First-principles data

* Cu3F12FeLi4 (P-1): PBE+U unit cell dimension a 5.237 Å, unit cell dimension b 5.242 Å, unit cell dimension c 7.979 Å
* ordered Ge0.1Si0.9 (Cm): DFT-PBE calculated energy gap 0.6 eV
* CaFCl (P4/nmm), +1.5% biaxial strain in the (001) plane, other dimensions held: DFT (LDA) total (electronic + ionic) dielectric constant 11
* ordered W0.5Mo0.5Se2 (Pmma), under biaxial strain of +1% in the (100) plane: MACE-MPA-0+D3(BJ) (machine-learned potential) average volume per atom 21 Å^3/atom
* Ni3Sn-type AlLa3 (P63/mmc): DFT-r2SCAN (remark: doubtful: it includes the strain energy of another functional's geometry) E_form -0.3 eV/atom
* AgBrIIn (P3m1): PBE+D3(BJ) E_form -0.4 eV/atom
* ordered AgIn0.5Ga0.5O2 (P-6m2): DFT-r2SCAN calculated energy gap 0.7 eV
* trigonal GST225, uniaxial strain ∥ [1-100]: -1%: rev-vdW-DF2 strain energy E_s 0.444 meV atom⁻¹, uniaxial stress (tension positive) -0.645 GPa